DFT results

Sc3In3Y2N8 (Pm); r2SCAN meta-GGA; avg. distance from Sc to its 6 NNs 2.314 Å; avg. distance from In to its 6 NNs 2.333 Å